Simulation summary

formula; space group; system; theory; result
zinc indium sulfide; -; neutral In_Zn in a sheet, supercell size: 28 atoms; LDA; "separation of the outermost nuclei along the surface normal 9.497 angstrom; mean outward displacement of first-shell atoms from the defect site 0.152 angstrom; largest host-atom relaxation distance 0.225 angstrom"
molybdenum diselenide; -; vanadium replacing Mo in a sheet, with 14.3% vanadium; GGA-PBEsol; "separation of the outermost nuclei along the surface normal 3.361 angstrom; ⟨d⟩ from the doped site to its 6 NNs 2.464 angstrom; ΔA_atom/A_atom -0.167 %"
GaSe; -; neutral Ga vacancy in a sheet, 36-atom cell; GGA-PBEsol; "separation of the outermost nuclei along the surface normal 4.864 angstrom; mean outward displacement of first-shell atoms from the defect site -0.640 angstrom; largest host-atom relaxation distance 1.186 angstrom"
SnS2; -; neutral S vacancy in a sheet, 36-atom cell; GGA-PBEsol; "separation of the outermost nuclei along the surface normal 3.334 angstrom; mean outward displacement of first-shell atoms from the defect site 0.090 angstrom; largest host-atom relaxation distance 0.564 angstrom"
Ag1 Bi1 P2 Se6; -; neutral V_P (site 1 of 2) in a sheet, supercell size: 30 atoms; GGA-PBE; "separation of the outermost nuclei along the surface normal 3.960 angstrom; mean outward displacement of first-shell atoms from the defect site -0.491 angstrom; largest host-atom relaxation distance 1.033 angstrom"
Br1 Mo1 P1; -; neutral P_Br in a sheet, supercell size: 36 atoms; GGA-PBE; "separation of the outermost nuclei along the surface normal 3.496 angstrom; mean outward displacement of first-shell atoms from the defect site 0.054 angstrom; largest host-atom relaxation distance 0.093 angstrom"
B2 S2 Te1; -; neutral V_Te in a sheet, supercell size: 35 atoms; GGA-PBE; "separation of the outermost nuclei along the surface normal 6.460 angstrom; mean outward displacement of first-shell atoms from the defect site -0.055 angstrom; largest host-atom relaxation distance 0.184 angstrom"
Pt4SeS7; -; neutral Se-on-S antisite (site 3 of 3) in a sheet, 36-atom cell; GGA-PBE; "separation of the outermost nuclei along the surface normal 2.858 angstrom; mean outward displacement of first-shell atoms from the defect site 0.009 angstrom; largest host-atom relaxation distance 0.038 angstrom"
Hf1 Se1 Te1; -; As_Te in a sheet, with 8.33% arsenic; GGA-PBEsol; "separation of the outermost nuclei along the surface normal 3.396 angstrom; ⟨d⟩ from the doped site to its 3 NNs 2.621 angstrom; ΔA_atom/A_atom -0.383 %"
Hf1 S4 Sn1; -; Cl_S (next to 2 Hf and 1 Sn) in a sheet, with 6.25% chlorine; GGA-PBEsol; "separation of the outermost nuclei along the surface normal 3.039 angstrom; ⟨d⟩ from the doped site to its 3 NNs 2.752 angstrom; ΔA_atom/A_atom 1.268 %"
ScSbSTe2; -; Ge substituting for Sb in a sheet, 25% Ge; GGA-PBE; "separation of the outermost nuclei along the surface normal 6.876 angstrom; ⟨d⟩ from the doped site to its 6 NNs 2.978 angstrom; ΔA_atom/A_atom -2.018 %"
brucite MgH2O2; P-3m1; sheet, 1 layer; PBE+D3(BJ); "separation of the outermost nuclei along the surface normal 4.021 angstrom; cell parameter a 3.163 angstrom"
WMoS4; -; Bi substituting for Mo in a sheet, 25% Bi; GGA-PBEsol; "separation of the outermost nuclei along the surface normal 3.162 angstrom; ⟨d⟩ from the doped site to its 6 NNs 2.687 angstrom; ΔA_atom/A_atom 7.341 %"
BiSbTe3; -; Si substituting for Bi in a sheet, 25% Si; GGA-PBE; "separation of the outermost nuclei along the surface normal 7.508 angstrom; ⟨d⟩ from the doped site to its 6 NNs 2.923 angstrom; ΔA_atom/A_atom -2.694 %"
Co1 I1 P1; Pca21, #29; freestanding sheet, 2-layer slab; rev-vdW-DF2; separation of the outermost nuclei along the surface normal 14.16 angstrom
LiOH; -; neutral Li vacancy in a sheet, 24-atom cell; r²SCAN; "separation of the outermost nuclei along the surface normal 3.652 angstrom; mean outward displacement of first-shell atoms from the defect site 0.178 angstrom; largest host-atom relaxation distance 0.181 angstrom"
PbSiCTe; -; neutral Pb vacancy in a sheet, 36-atom cell; GGA-PBEsol; "separation of the outermost nuclei along the surface normal 4.247 angstrom; mean outward displacement of first-shell atoms from the defect site 0.319 angstrom; largest host-atom relaxation distance 0.329 angstrom"
Ga2 In1 Se3; -; Ge_In (site 2 of 2) in a sheet, with 25% germanium; GGA-PBEsol; "separation of the outermost nuclei along the surface normal 5.306 angstrom; ⟨d⟩ from the doped site to its 4 NNs 2.510 angstrom; ΔA_atom/A_atom 0.233 %"
In2 S1 Se1; -; neutral In_Se in a sheet, supercell size: 36 atoms; GGA-PBE; "separation of the outermost nuclei along the surface normal 6.826 angstrom; mean outward displacement of first-shell atoms from the defect site -0.253 angstrom; largest host-atom relaxation distance 0.366 angstrom"
Ga6 Se5 Te1; -; neutral V_Ga (next to 1 Ga, 2 Se and 1 Te) in a sheet, supercell size: 36 atoms; GGA-PBEsol; "separation of the outermost nuclei along the surface normal 5.184 angstrom; mean outward displacement of first-shell atoms from the defect site -0.268 angstrom; largest host-atom relaxation distance 1.417 angstrom"
BiSb3Se4Te2; -; neutral Se vacancy (site 1 of 4) in a sheet, 20-atom cell; GGA-PBEsol; "separation of the outermost nuclei along the surface normal 7.111 angstrom; mean outward displacement of first-shell atoms from the defect site -0.031 angstrom; largest host-atom relaxation distance 0.107 angstrom"
Hf1 S2 Se2 Sn1; -; Cl_S in a sheet, with 25% chlorine; r²SCAN; "separation of the outermost nuclei along the surface normal 3.118 angstrom; ⟨d⟩ from the doped site to its 3 NNs 2.772 angstrom; ΔA_atom/A_atom 2.632 %"
tin monoxide; -; In_Sn in a sheet, with 25% indium; GGA-PBEsol; "separation of the outermost nuclei along the surface normal 2.317 angstrom; ⟨d⟩ from the doped site to its 4 NNs 2.215 angstrom; ΔA_atom/A_atom 2.387 %"
Sb2 Sn1 Te4; -; neutral Sb_Sn in a sheet, supercell size: 28 atoms; GGA-PBE; "separation of the outermost nuclei along the surface normal 11.11 angstrom; mean outward displacement of first-shell atoms from the defect site -0.034 angstrom; largest host-atom relaxation distance 0.045 angstrom"